First-principles data

α-germanium telluride (R3m) by HSE06, on the structure from r2SCAN+rVV10 => high-frequency dielectric constant (HSE06) 31.78 [experimental value: electronic permittivity = 35 (2e+20 carriers per cm³)]